Q: What does r2SCAN give for substitutional N on the O site in amorphous Ga-Zn-O (Ga:Zn = 5:1) (at an O site originally bonded to Ga at 1.90 Å, Ga at 1.92 Å, Zn at 2.01 Å, Zn at 2.12 Å) (remark: a learned potential made the glass; not checked against measurements, and a related check on crystals missed; a single hole may be bound too weakly; one site in one model)?
A: The effective electron–electron correlation energy U is 0.07 eV.

Q: What does HISS give for a peroxide center from intrinsic hole trapping (q = +2) in amorphous indium-gallium-zinc oxide with a metal atom ratio of 1:1:2 (on atoms within a few Å of an O site at the top of the valence band, originally bonded to Zn at 1.83 Å, Zn at 1.91 Å, Zn at 1.92 Å) (remark: a learned potential made the glass; not checked against measurements, and a related check on crystals missed; a single hole may be bound too weakly; one site in one model)?
A: The effective electron–electron correlation energy U is 0.19 eV.